Formula & Symmetry & Theory & Plasma energy ħω_p [eV] & rms band velocity at the Fermi level [×10⁵ m/s] & Product of resistivity and mean free path [×10⁻¹⁶ Ω m²] & Minimum unscreened plasma frequency [eV] & Drude plasma energy (maximum over directions) [eV] & Resistivity scaling figure of merit ρλ for the best axis [×10⁻¹⁶ Ω m²] \\
\hline
MgIn₁₄Bi & Amm2, #38 & DFT (r2SCAN) & 5.85 & 9.50 & 14.6 & 5.27 & 6.44 & 12.2 \\
Pd2InBi & P4/mmm & DFT (r2SCAN) & 6.24 & 8.61 & 11.5 & 5.68 & 6.50 & 11.1 \\
Sc5Pd2Al4 & Pbam & DFT (r2SCAN) & 2.91 & 3.17 & 21.1 & 1.64 & 4.12 & 13.3 \\
YTa₂Ga₂ & I4/mmm, #139 & DFT (r2SCAN) & 5.14 & 5.51 & 10.7 & 4.66 & 5.36 & 10.1 \\
NaNp2F8 & C2/m & r2SCAN+U & 0.38 & 0.27 & 99.9 & 0.16 & 0.49 & 61.8 \\
Zr₃Pt₂CuAl₃ & P-62m, #189 & DFT (r2SCAN) & 2.36 & 2.74 & 28.2 & 1.36 & 3.61 & 13.2 \\
CaFeAgP & P4/nmm, #129 & DFT (r2SCAN) & 2.68 & 3.47 & 30.1 & 1.50 & 3.11 & 24.5 \\
AcAmN₂ & R-3m, #166 & DFT (r2SCAN) & 2.47 & 2.82 & 23.4 & 1.54 & 2.82 & 17.7 \\